Computed values

elementary step TiBr4* + SiCl3* → TiBr3* + SiBrCl3* on Si-terminated C54-TiSi2(111) | harmonic transition-state theory on RPBE//rev-vdW-DF2 (remark: close to its periodic image, so may depend on the cell's size; further bonds break past the saddle) | common logarithm of the rate constant of the forward reaction in s⁻¹ per site, at 200 °C and unit coverages: -6.6 | common logarithm of the rate constant of the forward reaction in s⁻¹ per site, at 300 °C and unit coverages: -3.3 | common logarithm of the rate constant of the forward reaction in s⁻¹ per site, at 400 °C and unit coverages: -0.9 | log10 of the reverse rate constant in s⁻¹ at 300 °C, per site at unit coverages: -2.0